DFT results

HSE run on Ti3Ni3GeSi2 (P-62m, hexagonal), (10-10)-oriented surface, 21.0 Å thick finished: density of states within about 0.2 eV of the Fermi level = 0.343 states/eV per atom
GGA-PBEsol run on ScPt4Al3 (R-3m, rhombohedral), Pt_Sc^{×}, 32 atoms per supercell finished: density of states within about 0.4 eV of the Fermi level = 0.321 states/eV per atom
r²SCAN run on SrAuAs (P-6m2, hexagonal), Hg_Au (site 2 of 2), 1 out of 12 finished: density of states within about 0.4 eV of the Fermi level = 0.149 states/eV per atom
GGA-PBEsol run on Mn3Fe5 (R-3m, rhombohedral), (11-20)-oriented surface, 6.1 Å thick (remark: doubtful) finished: calculated band gap = 0.0 eV
MS1 run on Cr (chromium) (Im-3m, cubic) finished: density of states within about 0.2 eV of the Fermi level = 0.587 states/eV per atom, mean Fermi velocity = 5.964 10⁵ m/s
PET-OMat-S (machine-learned potential) run on ZrTiCu (P4/nmm, tetragonal) finished: elastic constant C44 = 39.85 GPa, Poisson's ratio (Hill average) = 0.352, longitudinal speed of sound in a polycrystal = 4.832 km/s, transverse speed of sound in a polycrystal = 2.306 km/s, elastic Debye temperature = 297.5 K
HSE run on RuNi4Al5 (P4/mmm, tetragonal), (110)-oriented surface, 6.2 Å thick finished: calculated band gap = 0.0 eV
GGA-PBEsol run on Ti5VC3 (Cmmm, orthorhombic), Vac_V^{×}, vs. pure elements, 36 atoms/cell finished: formation energy = 5.0 eV
SevenNet-l3i5 (machine-learned potential) run on Mg12PtIn3 (P4/mmm, tetragonal), Sn_In (site 2 of 2), 1 out of 6 finished: substitution energy = -0.2 eV
PET-OMAD-S (machine-learned potential) run on CdHg2Zn2S5 (R3m, rhombohedral), In_Cd, 1 out of 4 finished: substitution energy = 0.1 eV
LDA run on Mg2Zn2Se3Te (Cm), (010) surface, 8.3 Å film finished: electron affinity = 4.0 eV
r²SCAN run on W2Pd (P4/nmm, tetragonal) finished: bulk modulus = 278 GPa
r²SCAN+D3(BJ)-ATM run on Y3CuO (Cmcm), (100) surface, 5.3 Å film (remark: doubtful: it includes the strain energy of another functional's geometry) finished: surface energy = 1.4 J/m2
v2-sregTM run on CdAt2 (C2/m) finished: mean electron effective mass = 0.14 m_e
GGA-PBEsol run on CaAuBiSe3 (P21/m, monoclinic), (010)-oriented surface, 4.0 Å thick finished: electron affinity = 4.1 eV
GGA-PBEsol run on Y3ScO6 (R-3), Ta substituting for Sc (site 2 of 2), 1 in 4 finished: substitution energy = 4.9 eV
GGA-PBEsol run on Cs2GeSe4 (C2/m, monoclinic), Ba_Cs (site 2 of 2), 1 out of 12 finished: substitution energy = -0.8 eV
r²SCAN run on HfZr3Sn2N2 (P3m1), neutral N vacancy (next to 3 Hf and 3 Zr), 32-atom cell, from the pure elements (remark: doubtful) finished: formation energy = 3.6 eV
r²SCAN run on Nb5Se4 (I4/m, tetragonal), Bi_Nb (7-fold site), 1 out of 15 finished: lattice constant a = 10.03 Å, lattice constant c = 3.509 Å, mean distance from the doped site to its 7 nearest neighbours = 2.935 Å, change in volume per atom = 3.456 %
GGA-PBEsol run on Tl2MnSiSe4 (I-42m, tetragonal), (100)-oriented surface, 4.0 Å thick (remark: not the ground state) finished: electron affinity = 4.7 eV
r²SCAN run on Cd2Zn3Te5 (Cm), Al substituting for Cd (site 2 of 2), 1 in 6 finished: lattice constant a = 14.79 Å, lattice constant b = 4.421 Å, lattice constant c = 10.92 Å, mean distance from the doped site to its 4 nearest neighbours = 2.678 Å, change in volume per atom = 0.030 %
HSE run on Pt6Ga8Si (R-3, rhombohedral), (0001)-oriented surface, 10.5 Å thick finished: calculated band gap = 0.0 eV
HSE run on WHfS4 (C2/m, monoclinic) finished: calculated band gap = 0.0 eV
LDA run on U2BiN2 (I4/mmm, tetragonal), (101)-oriented surface, 3.7 Å thick finished: calculated band gap = 0.0 eV
AM05 run on YHfPt6 (P4/mmm), neutral Y vacancy, 32-atom cell finished: density of states within about 0.4 eV of the Fermi level = 0.648 states/eV per atom
LDA run on Pt2CuAl6 (Immm), neutral Pt-on-Cu antisite, 36-atom cell, from the pure elements (remark: doubtful: it includes the strain energy of another functional's geometry) finished: formation energy = -2.2 eV
GGA-PBEsol run on La2PdGa (P4/mmm, tetragonal), (110)-oriented surface, 7.7 Å thick finished: work function = 3.1 eV
HSE run on Y3NiZn2Al3 (P-62m), (10-10) surface, 12.0 Å film finished: calculated band gap = 0.0 eV
HSEsol run on Li2TeF6 (P-31m, trigonal), (11-20)-oriented surface, 10.1 Å thick finished: ionization energy = 8.7 eV
r²SCAN run on Sc4Co5RhSn4 (Pm, monoclinic) finished: density of states within about 0.4 eV of the Fermi level = 0.649 states/eV per atom, energy of mixing from Sc2Rh3Sn2 and Sc2Co3Sn2 in the R3m structure = 7.470 meV/atom
HISS run on Co2B (dicobalt boride) (I4/mcm, tetragonal), (100)-oriented surface, 9.8 Å thick (remark: doubtful: it includes the strain energy of another functional's geometry) finished: surface energy = 1.5 J/m2
PET-MAD-S 1.6 (machine-learned potential) run on Y2ScIrGa3SnGe (Pm, monoclinic) finished: transverse speed of sound in a polycrystal = 2.634 km/s, elastic Debye temperature = 320.9 K